ωB97M-V/SMD//B3LYP-D4 with no outer waters run on aqueous [Mn(HO2)(H2O)5]²⁺, octahedral, quintet, ligand bound by 1 O, protonated at O; ligand, in any protonation state: peroxide (remark: spin-contaminated) finished: WBI between Mn and the ligand's donor O = 0.69, smallest Wiberg bond order among the Mn–OH2 bonds = 0.19, largest Mn–water Wiberg bond order = 0.23